the bond-breaking step that turns adsorbed SiH$_{3}$F into adsorbed SiH$_{3}$ plus fluorine adatom on Ni/Si-terminated NiSi(111) was studied in optB88-vdW//rev-vdW-DF2 (remark: the same calculation in rev-vdW-DF2 missed its lab check), where its E$_{a}$ from the adsorbed reactant equals 0.74 eV and its transition-state energy relative to the gas-phase reactant equals 0.39 eV.